DFT results

crystal  system  method  remark  energy change on reactant adsorption (adsorbed minus separated) [eV]  ΔE_rxn (separated reactants → separated products) [eV]  E(adsorbed products before desorption) − E(separated reactants) [eV]  volatile by-product desorption energy [eV]
α-cristobalite SiO2(101) surface with 4.9 single silanol groups/nm²  reaction O-H* + SnMe4 → O-SnMe3* + CH4 (first ligand exchange), computational cell spanning 1.63 nm^2  HSE06-D3(BJ)//r2SCAN+rVV10 with a ωB97M-V cluster correction  not checked against measurements  -0.55  -1.34  -1.49  0.15